{"compound": "Ta₂AlC MAX phase", "method": "vdW-DF2", "elastic constant C33 [GPa]": 296, "elastic constant C44 [GPa]": 135, "elastic constant C66 [GPa]": 94.8}